## CO adsorbed on Si(111)-(1×1)-Cl with monolayer Cl termination of the top Si atoms, molecular adsorption, coverage 0.87 nm⁻²
ωB97M-V//r²SCAN+rVV10 results
remark: not checked against measurements
E_ads (negative for stable adsorption): -0.09 eV

## NH3 adsorbed on amorphous HfO2 with 6.7 F per nm², coverage 0.84 per nm², intact
ωB97M-V//r²SCAN+rVV10 results
remark: not checked against measurements; one small patch, and a learned potential made the glass; the surface is metastable, as it has a lower form; a bond of the surface opens
E_ads (negative for stable adsorption): -1.58 eV

## RuCp2 adsorbed on Ru(0001) precovered with 7.5 NH per nm², slab area 1.59 × 10⁻¹⁴ cm² per cell
RPBE//rev-vdW-DF2 results
remark: the same calculation in rev-vdW-DF2 missed its lab check on clean surfaces
adsorption energy (negative values indicate binding): 0.29 eV

## [AlMe2Cl]2 adsorbed on α-cristobalite SiO2(101) with 4.9 single silanols per nm², coverage 0.61 per nm², intact
HSE06-D3//r²SCAN+rVV10 results
remark: the same calculation in r2SCAN+rVV10 missed its lab check; partly dissociated, with a bond stretched by over 18%
E_ads (negative for stable adsorption): -1.06 eV